Calculated properties

At the one-shot HSE06 on r2SCAN+rVV10 orbitals and geometries level, a Pca2_1 ZrO2 (011) slab in vacuum (8 cation layers) (polar axis c, in-plane lattice relaxed, with areas as cut, with 1 × (OH⁻ added on the positive face and H⁺ added on the negative face) per 38 Å² cell) (remark: not checked against measurements; rough, as the bare film leaves this phase) shows an energy change from the bare film (per pair of charges put on the faces, taking up H2O, negative if favorable) of 0.704 eV.
According to PBEsol on r2SCAN+rVV10 geometries, a free-standing (100) slab of tetragonal (P42/nmc) Hf0.5Zr0.5O2 with 8 cation layers (indexed on a 3.6 × 3.6 × 5.2 Å cell, Hf and Zr in alternate planes, with 2 × (O replaced by 2 F) on each face per 37 Å² cell) (remark: not checked against measurements; it may have no barrier to the lower form; rough, as the bare film leaves this phase; only metastable) has an energy change from the bare film (per O replaced by 2 F, taking up HF and giving off H2O, negative if favorable) of -1.850 eV.
According to HSE06 on r2SCAN+rVV10 geometries, a Pca2_1 HfO2 (001) slab in vacuum (6 cation layers) (polar axis c, with 1 × (F⁻ added on the positive face and O replaced by F on the negative face) per 26 Å² cell) (remark: not checked against measurements; rough, as the bare film leaves this phase) has an energy change from the bare film (per pair of charges put on the faces, taking up HF and giving off H2O, negative if favorable) of -0.984 eV.